Calculated properties

Co₄Pt₂Ni [C2/m, no. 12], (100) slab, 4.2 Å thick film / EAM (force field) / specific surface energy: 2.49 J m-2
CrNiTe2 [Imm2], (010) surface, 11.4 Å film / PBEsol (remark: doubtful: it includes the strain energy of another functional's geometry) / specific surface energy: 0.97 J m-2
In₄GaAs₂Sb₃ [R3m, no. 160], (112̄0) slab, 6.7 Å thick film / r2SCAN (remark: doubtful: it includes the strain energy of another functional's geometry) / specific surface energy: 0.50 J m-2
Cu₂GaAlO₄ [P3̄m1, no. 164], (112̄0) slab, 5.8 Å thick film / PBE (remark: doubtful: it includes the strain energy of another functional's geometry) / specific surface energy: 0.95 J m-2